Simulation summary

1. Ta5NbC6 (P-62m): rSCAN (remark: doubtful: it includes the strain energy of another functional's geometry) mixing energy relative to TaC and NbC in the P-62m structure -13.41 meV/atom